First-principles data

Formula; Space group; Case; Functional; Remark; E_form [eV/atom]; experiment
BiSb3Te6; Pm, #6; free-standing 2D crystal, 1 monolayer; LDA; -; -0.08; -
ferroelectric orthorhombic HfO2; -; -; rev-vdW-DF2; doubtful: it includes the strain energy of another functional's geometry; -3.78; HfO2 (monoclinic, P21/c): formation enthalpy -1144.7 kJ/mol (298 K)
Sn6Mn6Mg; P6/mmm, #191; -; PBEsol; -; -0.04; -
InAlSc2O6; Cm, #8; -; PBE; -; -2.79; -
Al2CTe; R3m; -; LDA; doubtful: it includes the strain energy of another functional's geometry; 0.05; -
Sc5In2N7; C2/m, #12; -; BLYP; doubtful: it includes the strain energy of another functional's geometry; -1.19; -
SnGeSi2O8; P1; -; r2SCAN; doubtful: it includes the strain energy of another functional's geometry; -2.31; -
V4Fe4BiSb3; P-43m; -; SevenNet-0 (machine-learned potential); -; -0.01; -
Ga3In2As3Sb2; Cm, #8; -; PBE+D2; doubtful: it includes the strain energy of another functional's geometry; -0.07; -
CuPt2Co; Pmmm, #47; -; PBEsol; -; -0.09; -
InGa2Al3As6; Cm; -; PET-OMat-S (machine-learned potential); -; -0.37; -
Mg4GeSiO8; P3m1, #156; -; PBE; -; -2.51; -